Calculated properties

crystal; space group; theory; computed direct band gap [eV]
barium titanium iridium oxide Ba4TiIr2O12; P63mc; HSE06 hybrid DFT; 1.90
Ca3(BO3)2; R-3c; HSE06 hybrid DFT; 6.76